Simulation summary

compound & space group & case & theory & remark & density of states within about 0.4 eV of the Fermi level [states/eV per atom] \\
\hline
SrRhPF & P4/nmm & rhodium-site iridium, substitution level 1/8 & DFT-HSE06 & - & 0.354 \\
YWO$_4$ & Cmmm & - & vdW-DF-C09 & - & 0.429 \\
MgPtAl & Pnma & neutral Mg vacancy, 24-atom cell & vdW-DF-cx & - & 0.362 \\
MoSiC$_2$ & R3m & neutral silicon self-interstitial, supercell of 28 atoms & revTPSS & doubtful: the average over energy may be far from the value at the Fermi level itself, and can even change the other way & 0.434 \\